First-principles data

alpha-Al2O3 [R-3c], C on Al's site next to Zn on Al's site, charge +3, spin 3/2, about C3 symmetry, nucleus: Al with 6 O at 1.81 to 2.03 Å, 1.93 Å from the atom with the most spin, mean of 3 alike by HSE06 hybrid DFT (remark: a state with opposed spins is lower; the ground state is unsure; the isotropic part lacks core polarization) → isotropic hyperfine parameter a for ²⁷Al -7.69 MHz, ²⁷Al anisotropic hyperfine constant b (A∥ = a + 2b) 0.41 MHz